Formula & Symmetry & Theory & Formation energy per atom [eV/atom] \\
\hline
monoclinic Cr$_{5}$CsSe$_{4}$Te$_{4}$ & C2/m & r2SCAN meta-GGA & -0.8 \\
cubic Fe$_{2}$O$_{4}$Sr & F-43m & r2SCAN+U & -1.7 \\